Calculated properties

Q: What does r²SCAN+rVV10 give for BiTeI (bismuth telluroiodide) (P3m1, no. 156)?
A: The rms displacement along one axis at 0 K (Bi) is 0.039 Å, the rms displacement along one axis at 0 K (Te) is 0.043 Å and the rms displacement along one axis at 0 K (I) is 0.047 Å.

Q: What does r²SCAN+rVV10 give for Ca2Cu (Pnma, no. 62)?
A: The rms displacement along one axis at 0 K (Ca) is 0.060 Å and the rms displacement along one axis at 0 K (Cu) is 0.052 Å.